First-principles data

According to PBEsol on r2SCAN+rVV10 geometries, a freestanding (101)-oriented ZrO2 thin film 4 cation layers thick, cut from the ferroelectric orthorhombic Pca2_1 phase (polarization along the c axis, (1×2) surface cell, 1 O²⁻ added to the positive side and 1 removed from the negative side per 74 Å²) (remark: not checked against measurements) has an energy of the crystal that it was cut from relative to the bulk monoclinic (P21/c) phase of 52.3 meV per cation.
According to r2SCAN+rVV10, an m-Hf0.5Zr0.5O2 (001) slab in vacuum (P21/c, 6 cation layers) (alternating Hf/Zr planes, optimized in-plane lattice constants, areas from the as-cut cell, no adsorbates) (remark: not checked against measurements) has an energy of the crystal that it was cut from relative to the bulk monoclinic (P21/c) phase of 0.4 meV per cation.
At the LDA on r2SCAN+rVV10 geometries level, a freestanding (101)-oriented HfO2 thin film 8 cation layers thick, cut from the ferroelectric orthorhombic Pca2_1 phase (polar c axis, 3 NH substituting for O per face in a 36 Å² surface cell) (remark: not checked against measurements) shows an energy of the crystal that it was cut from relative to the bulk monoclinic (P21/c) phase of 48.6 meV per cation.